r2SCAN+rVV10 run on Nb2WSe4Br2 [Cm] finished: net magnetic moment μ = 0.0 μB per atom
r²SCAN run on trisodium vanadate [C2] finished: net magnetic moment μ = 0.0 μB per atom